DFT results

We ran PET-OMAD-S (machine-learned potential) on sulfur-site chlorine (site 5 of 8) in ordered TiW0.5Mo0.5S4 (space group No. 156) (1 in every 24 substituted) (remark: doubtful: it includes the strain energy of another functional's geometry) and found that its substitution energy is 0.93 eV.

We ran DFT (PBEsol) on aluminum-site cadmium in LiRhAl2 (space group No. 225) (1 in every 16 substituted) (remark: doubtful) and found that its substitution energy is 1.03 eV.

When indium-site tin (site 2 of 2) in ordered In0.4Ga0.4Al0.2Sb (space group No. 8) (1 in every 6 substituted) is calculated with DFT-LDA (remark: doubtful: it includes the strain energy of another functional's geometry), the substitution energy is 0.77 eV.

When tantalum-site rhenium in TaMoS2Se2 (space group No. 187) (1 in every 4 substituted) is calculated with PBE+D3(BJ), the substitution energy is 0.79 eV.

When sulfur-site phosphorus in beta-disodium disulfide (1 in every 16 substituted) is calculated with DFT (PBE), the substitution energy is 1.67 eV.

When germanium-site bismuth in ThRu2Ge2 (space group No. 139) (1 in every 10 substituted) is calculated with r2SCAN meta-GGA, the substitution energy is 1.94 eV.

When oxygen-site fluorine (4-fold site) in InCu7O4 (space group No. 12) (1 in every 12 substituted) is calculated with r2SCAN meta-GGA, the substitution energy is -0.22 eV.

We ran r2SCAN+rVV10 on selenium-site phosphorus (site 3 of 3) in ordered Sn0.5Ge0.5S0.5Se1.5 (space group No. 156) (1 in every 12 substituted) (remark: doubtful: it includes the strain energy of another functional's geometry) and found that its substitution energy is 1.63 eV.

We ran DFT (PBEsol) on Sr substituting for Rb (next to 4 As, 4 Ca, 4 Rb and 2 Sb) in Rb2Ca2AsSb (space group P4mm) (under +1.5% of biaxial strain in the (001) plane, 1 in 8) and found that its substitution energy is 0.59 eV.

When gallium-site silicon in cubic gallium mononitride (1 in every 16 substituted) is calculated with PET-MAD-S 1.6 (machine-learned potential), the substitution energy is -1.52 eV.

We ran revTPSS on tin-site arsenic in ordered Si0.5Ge0.25Sn0.25 (space group No. 115) (1 in every 8 substituted) and found that its substitution energy is 0.31 eV.

We ran PBE+D3 on iodine-site selenium (2-fold site) in a sheet of TeI (tellurium(I) iodide) (1 in every 16 substituted) (remark: doubtful: it includes the strain energy of another functional's geometry) and found that its substitution energy is 1.22 eV.